{"formula": "grain boundary diffusion of Cl along the Σ5 (310)[001] symmetric tilt grain boundary in fcc Ag", "xc": "PBEsol", "remark": "the same calculation in r2SCAN missed its lab check", "activation energy for migration of the Cl–vacancy pair on Ag sites along [001] [eV]": 0.76, "activation energy for migration of the Cl–vacancy pair on Ag sites along [1-30] [eV]": 0.93, "Cl interstitial/interstitialcy migration energy, [001] direction [eV]": 0.44, "Cl interstitial/interstitialcy migration energy, [1-30] direction [eV]": 0.78}
{"formula": "reaction Ni(tmeda)(C2H5)Cl* → Ni(tmeda)Cl* + C2H5* on Ni(111)", "case": "tmeda: tetramethylethylenediamine", "xc": "r2SCAN+rVV10//rev-vdW-DF2", "remark": "this method puts whole depositions too far uphill", "ΔE_r (each adsorbed species calculated separately) [eV]": -0.85}
{"formula": "α-cristobalite SiO2(101) with 4.9 F per nm²", "case": "etch step (*O)3SiF + HF(g) + NH3(g) → (*O)2SiF2 + *OH + NH3(g) (HF breaking the Si-O back bond, with NH3 as the proton's relay), 1.63 nm² cell", "xc": "HSE06-D3(BJ)//r2SCAN+rVV10 with a CCSD(T) cluster correction", "remark": "r2SCAN+rVV10 missed its lab check on barriers; a higher saddle may lie on the way; the saddle covers only a later part of the step", "activation barrier relative to the adsorbed reactants [eV]": 0.83, "transition-state energy relative to the separated reactants [eV]": -0.07, "maximum energy increase from any state to any later state along the reaction path, counting desorption [eV]": 0.83}
{"formula": "the reaction SiH3CH3* → SiH2CH3* + H* on Si-terminated TaSi2(10-12) precovered with 11.8 Si per nm²", "case": "1.53 nm² cell", "xc": "RPBE//rev-vdW-DF2", "remark": "it binds differently on the clean surface", "coverage-induced shift of the transition-state energy from its clean-surface value, both relative to the gas phase [eV]": 0.76}
{"formula": "(3,3-dimethyl-1-butyne)dicobalt hexacarbonyl on the bare W(110) surface", "case": "coverage 0.67 × 10¹⁴ cm⁻², molecular state", "xc": "r2SCAN+rVV10", "remark": "partly dissociated, with a bond stretched by over 18%", "adsorbate-induced work function change [eV]": -0.09}
{"formula": "amorphous tin zinc oxide (Sn:Zn = 1:1 in atomic ratio) with interstitial hydrogen", "case": "E_F at CBM, ½H2 as reference state, 155-atom structure no. 6", "xc": "DD-PBE0", "remark": "a learned potential made the glass; not checked against measurements", "ΔE_f of the most stable configuration among the sites, q = +1 [eV]": -0.88, "E_form at the most stable site (q = -1, hydride only for q = -1) [eV]": 0.62}
{"formula": "O interstitial in amorphous InGaZnO4 (cooling rate 270 K/ps)", "case": "at a site where it rests at charge 0 as a peroxide ion, with O bonded to Zn at 2.01 Å, Zn at 2.05 Å, In at 2.34 Å, and O bonded to Zn at 2.06 Å, Ga at 2.14 Å", "xc": "HSE06 (relaxed in HSE06)", "remark": "a learned potential made the glass; not checked against measurements, and a related check on crystals missed; one site in one model; a lower form of another sort isn't counted", "(1-/2-) level's depth below the conduction band minimum [eV]": 1.53, "(1-/2-) level relative to the valence band maximum [eV]": 0.94}
{"formula": "(0001) surface of GaN with an F : top-Ga ratio of 3 : 4, loaded with 7.6 HF/nm²", "case": "1.05 nm² supercell", "xc": "r2SCAN+rVV10", "remark": "a rebuilt layer, which a real surface needn't reach; from a provisional projection; the polar slab has an unscreened field", "mean ICOHP in the unmodified structure for the back bonds to Ga that remain intact when surface N binds 3 added H and is lifted [eV]": -5.46, "bond-averaged ICOHP after modification between a lifted surface N bound to 3 added H and the Ga neighbours to which it is still back-bonded [eV]": -5.46}
{"formula": "4H-SiC", "case": "magnesium replacing silicon neighboring phosphorus replacing carbon, 4H polytype, charge 0, spin 1/2, on the quasi-cubic site of C and the quasi-cubic site of Si, about Cs symmetry, nucleus: Si with 4 C at 1.87 to 1.91 Å, 1.88 Å from the atom with the most spin", "xc": "PBEsol on HSE06 geometries", "atomic spin population (Voronoi partitioning) [electrons]": 0.011}
{"formula": "amorphous ternary oxide containing indium and zinc in a mole ratio of 2 to 1", "case": "O atom (bonded to 3 In and 1 Zn; 2.58 Å from the defect) at interstitial H (charge -1; as a hydroxyl; nearest metals Zn at 2.1 Å, Zn at 2.4 Å, In at 2.7 Å, In at 2.8 Å and In at 2.9 Å)", "xc": "r2SCAN", "remark": "such values missed their lab check; a learned potential made the glass; it may ionize in a larger cell; metals trap two of the electrons, and in HSE06 such forms are almost never as stable as charge +1", "nuclear quadrupole coupling constant C_Q of ¹⁷O [MHz]": 1.30, "EFG asymmetry parameter η": 0.75}
{"formula": "interstitial H near the interface of amorphous Al2O3 on amorphous Si3N4", "case": "2.3 Å into the amorphous Si3N4 from interface 2, bonded to 1 N at charge +1, bonded to 1 Al + 1 Si at charge -1", "xc": "HISS", "remark": "one site in one model; its depth differs with its charge; the same calculation in HSE06 missed its lab check", "+1/-1 CTL referenced to the VBM of amorphous Si3N4 [eV]": 2.44}
{"formula": "InCl3 adsorbed on the clean m-HfO2(-111) surface", "case": "coverage 0.76 × 10¹⁴ cm⁻², molecular state", "xc": "ωB97M-V//r2SCAN+rVV10", "remark": "not checked against measurements; counts from the monomer, though the vapour can be largely dimers", "adsorption energy (negative if bound) [eV]": -3.15}
{"formula": "bare monoclinic ZrO2(-111)", "case": "C atom (bonded to 3 H and Ga; one of 2 alike) of intact adsorbed GaMe3, coverage 0.75 per nm²", "xc": "HSE06 ΔSCF on r2SCAN+rVV10 geometries", "remark": "its lab check passed, but had no case like this", "E_B(C 1s) (adsorbate-free surface E_vac = 0, calibrated to one experimental line) [eV]": 288.57}
{"formula": "alpha-Al2O3", "case": "rhodium replacing aluminum, charge +2, spin 1, about C1 symmetry, nucleus: Al with 6 O at 1.81 to 2.03 Å, 2.88 Å from the atom with the most spin", "xc": "DD-PBE0 on HSE06 geometries", "e²qQ/h of ²⁷Al [MHz]": -3.29, "atomic spin population (Voronoi partitioning) [electrons]": 0.003}
{"formula": "bixbyite Y2O3", "case": "nickel replacing yttrium, 6-coordinate Y site, mean Y–O bond length 2.28 Å, spin-only moments 0 μB (charge +1) and 1 μB (charge 0)", "xc": "HISS", "remark": "a lower electronic state was found; such values missed their lab check", "lattice relaxation energy in charge state +1, starting from the relaxed structure of charge state 0 [eV]": 1.61, "mean number of phonons emitted (Huang–Rhys factor) on relaxing in charge state +1 from the charge 0 geometry": 35, "energy of the effective phonon mode at charge +1, 1D configuration coordinate for the +1/0 transition [meV]": 43, "lattice relaxation energy in charge state 0, starting from the relaxed structure of charge state +1 [eV]": 1.55, "mean number of phonons emitted (Huang–Rhys factor) on relaxing in charge state 0 from the charge +1 geometry": 45, "energy of the effective phonon mode at charge 0, 1D configuration coordinate for the +1/0 transition [meV]": 31}
{"formula": "the reaction cyclo[C(CHCH)CH(O)CHCHCH]* → cyclo[C(CHC)CH(O)CHCHCH]* + H* on Rh(100)", "xc": "harmonic transition-state theory on r2SCAN+rVV10//rev-vdW-DF2", "remark": "the same calculation in rev-vdW-DF2 missed its lab check on barriers", "log10 of the rate constant of the forward reaction in s⁻¹ at 200 °C": 8.8, "log10 of the rate constant of the forward reaction in s⁻¹ at 300 °C": 9.6, "log10 of the rate constant of the forward reaction in s⁻¹ at 400 °C": 10.2, "log10 of the reverse rate constant in s⁻¹ at 300 °C, per site at unit coverages": 7.1}
{"formula": "gaseous Fe(CO)3(NCMe)⁻", "case": "rearranged, anion of: (acetonitrile)tricarbonyliron", "xc": "ωB97M-V//ωB97X-D3(BJ)", "lowest-energy spin multiplicity": 2}
{"formula": "a single In adatom at an A step (with a square microfacet) of Ir(111)", "xc": "transition-state theory on PBEsol with r2SCAN+rVV10's prefactor", "remark": "the same calculation in r2SCAN+rVV10 missed its lab check on barriers", "hopping rate per path along the step edge, at its foot, at 25 °C [s⁻¹]": 6400, "hopping rate per path along the step edge, at its foot, at 100 °C [s⁻¹]": 360000, "hopping rate per path along the step edge, at its foot, at 250 °C [s⁻¹]": 3.5e+07, "hopping rate per path along the step edge, at its foot, at 400 °C [s⁻¹]": 4.5e+08}
{"formula": "uncovered MgO(100)", "case": "band of the Mg-N stretch of N bonded to two C and Mg (mixed with the skeletal bend at N bonded to two C and Mg; motion of the slab's own bonds; one mode per cell) at the reacting site after the step SiMe3(NMe2) → SiMe3* + NMe2*, 1.4 nm² surface cell", "xc": "r2SCAN+rVV10", "remark": "the product may have lower forms", "⟨d⟩ of the stretching bonds [Å]": 2.076, "bond-parallel Cartesian force constant k_∥ between the two bonded atoms [eV/Å²]": 5.3}
{"formula": "surface reaction SiBrCH3_ads → CH3_ads + SiBr_ads over Mo(110)", "xc": "r2SCAN+rVV10//rev-vdW-DF2", "remark": "not checked against measurements", "ΔE_r (each adsorbed species calculated separately) [eV]": -0.91}
{"formula": "HfZrO4", "sg": "P-1", "case": "Si on O's site, an ordered alloy, on the 2i site with 1 Hf + 2 Zr + 1 O neighbours at a mean 2.20 Å", "xc": "DD-RSH-CAM", "remark": "this charge state isn't settled", "shortest Si–Hf bond length, q = -3 [Å]": 2.46, "displacement of Si from the lattice site in charge state -3 [Å]": 1.29}
{"formula": "In3AlAs4", "sg": "P-43m", "case": "niobium replacing aluminum, ordered alloy", "xc": "DD-RSH-CAM", "shortest Nb–As bond length, q = +2 [Å]": 2.48, "displacement of Nb from the lattice site in charge state +2 [Å]": 0.01}
{"formula": "rutile SnO2", "sg": "P42/mnm", "case": "F on O's site next to Ga on Sn's site, charge +1, spin 1/2, about Cs symmetry, nucleus: O with 1 Ga at 1.97 Å and 2 Sn at 2.09 to 2.10 Å, 2.77 Å from the atom with the most spin, mean of 2 alike", "xc": "r2SCAN on HSE06 geometries", "nuclear quadrupole coupling constant of ¹⁷O [MHz]": 5.86, "atomic spin population (Voronoi partitioning) [electrons]": 0.053}
{"formula": "the reaction CH2CCHC* → CHCCHC* + H* on Si-terminated HfSi(210) (axes b < c < a)", "xc": "optB88-vdW//rev-vdW-DF2", "remark": "not checked against measurements", "ΔE_r (each adsorbed species calculated separately) [eV]": 0.68}